tetragonal Ta2Se(001) surface (#129) / r²SCAN+D4 / vacuum work function: 3.71 eV
cubic YHf3 (#221) / r2SCAN / ΔEf: 0.24 eV atom⁻¹
trigonal ordered GaSe0.5S0.5 (#156) / rev-vdW-DF2 / net spin moment: 0.00 μB per atom
hexagonal Hf5Al3N (#193), H interstitial (H_i) / r2SCAN / binding energy of a single interstitial H atom: 0.51 eV / volume occupied by a single inserted H atom: 1.2 Å³ / ΔM_tot of the cell on adding one H atom: 0.00 μB
tetragonal Al4Si (#87) / r2SCAN / calculated density: 2.94 g cm⁻³ / energy above the convex hull of competing phases: 119 meV/atom / crystal binding energy relative to isolated atoms: 3.70 eV atom⁻¹ / density of states at the Fermi level: 0.40 per eV per atom
orthorhombic Nb3V(221) surface (#63) / r2SCAN / specific surface energy: 2.24 J m⁻²
orthorhombic MnW17Se36 (#38) / r²SCAN+rVV10 / cell volume per atom: 20.6 Å3/atom
orthorhombic Tl2GeO3 (#36) / r²SCAN+rVV10 / energy cost of exfoliation per unit area (ΔE_exf): 24.48 meV Å⁻²
rhombohedral ordered Hf1.5Zr0.5B (#166), no spin / r2SCAN / ΔEf: -0.38 eV atom⁻¹
triclinic Na6GaAs3 (#2) / r²SCAN+rVV10 / calculated density: 2.99 g cm⁻³ / energy above the convex hull of competing phases: -28 meV/atom / crystal binding energy relative to isolated atoms: 2.48 eV atom⁻¹
rhombohedral BaMg2(AsO4)2 (#148) / r2SCAN / ΔEf: -2.35 eV atom⁻¹
SrHf(BO3)2 (R-3) / r²SCAN+rVV10 / calculated density: 5.31 g cm⁻³ / energy above the convex hull of competing phases: 2 meV/atom / crystal binding energy relative to isolated atoms: 7.07 eV atom⁻¹
tetragonal PtGaO4 (#109) / r2SCAN / net spin moment: 0.17 μB per atom
monoclinic ordered CuIn0.5Ga0.5TeSe(11-1) surface (#5) / r²SCAN+rVV10 / specific surface energy: 0.49 J m⁻²
tetragonal Na5TbMo4O16 (#88) / r2SCAN (remark: may include the filling of a band) / deinsertion voltage for the most easily removed sodium atom: 4.96 V / binding energy of the most easily removed Na atom: 4.96 eV
monoclinic Cu2CdGeTe2S2 (#5) / r2SCAN / electronic contribution to the dielectric constant from r2SCAN: 11.22